Simulation summary

| formula | system | functional | remark | result |
|---|---|---|---|---|
| gas-phase reaction SiMe3(OMe) + H2O → SiMe2(OH)(OMe) + CH4 | - | r²SCAN-D4//PBE0-D3(BJ) | - | reaction enthalpy at 298 K -116.7 kJ/mol |
| gas-phase reaction GaEt3 → GaHEt2 + C2H4 | - | CCSD(T)//PBE0-D3(BJ) | not checked against measurements | reaction enthalpy at 298 K 109.8 kJ/mol |
| gas-phase reaction Al(C2H5)2(acac) → Al(C2H5)2 + acac | acac: acetylacetonate | RPBE//PBE0-D3(BJ) | not checked against measurements | reaction enthalpy at 298 K 489.9 kJ/mol |
| the gas-phase ligand exchange SnCl2 + Al(CH3)3 → Sn(CH3)Cl + Al(CH3)2Cl | - | PBE0-D3(BJ)//ωB97X-D3(BJ) | not checked against measurements | reaction enthalpy at 298 K -14.5 kJ/mol |
| the gas-phase reaction ZrCp2Me2 + H2O → ZrCpMe2(OH) + CpH | - | r²SCAN-D4//PBE0-D3(BJ) | not checked against measurements | reaction enthalpy at 298 K 31.3 kJ/mol |
| gas-phase reaction MoO2(acac)2 + NH3 → MoO2(NH2)(acac) + Hacac | acac: acetylacetonato | CCSD(T)//PBE0-D3(BJ) | not checked against measurements | reaction enthalpy at 298 K 75.5 kJ/mol |
| gas-phase reaction RuF5 → RuF4 + F | - | optB88-vdW//PBE0-D3(BJ) | not checked against measurements | reaction enthalpy at 298 K 328.4 kJ/mol |
| gas-phase formation of InH(CH3)2 and BH2CH3 from In(CH3)3 and BH3 via ligand exchange | - | r²SCAN-D4//ωB97X-D3(BJ) | not checked against measurements | reaction enthalpy at 298 K -40.8 kJ/mol |
| gas-phase reaction Al(CH3CH(CH3)O)I2 → Al(CH3CHO)I2 + CH3 | - | RPBE//PBE0-D3(BJ) | not checked against measurements | reaction enthalpy at 298 K 312.1 kJ/mol |
| gas-phase reaction TaH(OEt)4 → Ta(OEt)3 + EtOH | - | ωB97M(2)//PBE0-D3(BJ) | not checked against measurements | reaction enthalpy at 298 K 248.1 kJ/mol |
| gas-phase reaction Si(CH3)2(N(CH3)2)2 + Si(NH2)4 → Si(CH3)2(N(CH3)2)(NHSi(NH2)3) + HN(CH3)2 | second reactant: a molecular model of an amino group; surface modeled: silicon nitride | PW6B95-D3(BJ)//ωB97X-D3(BJ) | not checked against measurements | reaction enthalpy at 298 K -16.1 kJ/mol |
| gas-phase oxidative addition MoCp(CO)(NO) + NH3 → MoH(NH2)Cp(CO)(NO) | - | r²SCAN-D4//ωB97X-D3(BJ) (ωB97X-V for some structures) | the same calculation in ωB97M-V missed its lab check on transition metals' reaction enthalpies | reaction enthalpy at 298 K -62.2 kJ/mol |
| SiCl(CH3)3 + N2H4 → Si(CH3)3(NHNH2) + HCl (gas-phase protonolysis) | - | PW6B95-D3(BJ)//ωB97X-D3(BJ) | - | reaction enthalpy at 298 K 56.5 kJ/mol |
| gas-phase reaction SiF(CH3)3 → SiF(CH2)(CH3)2 + H | - | ωB97M(2)//PBE0-D3(BJ) | not checked against measurements | reaction enthalpy at 298 K 429.0 kJ/mol |
| the gas-phase reaction CuO → Cu + O | - | optB88-vdW//PBE0-D3(BJ) | not checked against measurements | reaction enthalpy at 298 K 330.2 kJ/mol |
| gas-phase protolysis Mo(CH2CHCH2)Cp(CO)2 + HCl → MoCpCl(CO)2 + CH3CHCH2 | - | r²SCAN-D4//ωB97X-D3(BJ) | the same calculation in ωB97M-V missed its lab check on transition metals' reaction enthalpies | reaction enthalpy at 298 K 18.1 kJ/mol |
| gas-phase reaction Te(OtBu)2 → Te(OH)(OtBu) + Me2C=CH2 | - | PBE0-D3(BJ) | not checked against measurements | reaction enthalpy at 298 K 73.4 kJ/mol; reaction entropy at 298 K and 1 bar 196 J/(mol K) |
| gas-phase reaction Hf(MeCp)2(CH3)2 + Si(NH2)4 → Hf(NHSi(NH2)3)(MeCp)(CH3)2 + MeCpH | second reactant: a molecular model of an amino group; surface modeled: silicon nitride; MeCpH: 1-methylcyclopentadiene | PW6B95-D3(BJ)//ωB97X-D3(BJ) | not checked against measurements; the new group bends back onto the metal, which a surface may not allow | reaction enthalpy at 298 K 45.4 kJ/mol |
| gas-phase oxidative addition Ir(EtCp) + CH3CH2I → Ir(C2H5)(EtCp)I | - | ωB97M-V//ωB97X-D3(BJ) | this method missed its lab check on transition metals' reaction enthalpies; strong spin-orbit coupling is left out | reaction enthalpy at 298 K -380.7 kJ/mol; Gibbs energy of reaction at 100 °C and 1 bar -305.0 kJ/mol; Gibbs energy of reaction at 200 °C and 1 bar -283.9 kJ/mol; Gibbs energy of reaction at 300 °C and 1 bar -262.9 kJ/mol; Gibbs energy of reaction at 400 °C and 1 bar -241.9 kJ/mol |
| gas-phase reaction Si(CH3)3(OCH3) + Si(OH)(NH2)3 → Si(CH3)3(OSi(NH2)3) + CH3OH | second reactant: a molecular model of a silanol on nitride; surface modeled: silicon nitride | r²SCAN-D4//ωB97X-D3(BJ) | not checked against measurements | reaction enthalpy at 298 K -18.7 kJ/mol |
| the gas-phase reaction Al(C2H5)2I → Al(C2H5)I + C2H5 | - | RPBE//PBE0-D3(BJ) | not checked against measurements | reaction enthalpy at 298 K 264.5 kJ/mol |
| gas-phase reaction Ga(NEtMe) → GaH + MeN=CHMe | - | r²SCAN-D4//PBE0-D3(BJ) | not checked against measurements | reaction enthalpy at 298 K 165.1 kJ/mol |
| gas-phase formation of CuH and AlH2Cl from CuCl and AlH3 via ligand exchange | - | CCSD(T)//ωB97X-D3(BJ) | not checked against measurements | reaction enthalpy at 298 K -45.0 kJ/mol |
| gas-phase reaction SiCl3OCH3 → SiCl3OCH2 + H | - | RPBE//PBE0-D3(BJ) | not checked against measurements | reaction enthalpy at 298 K 385.0 kJ/mol |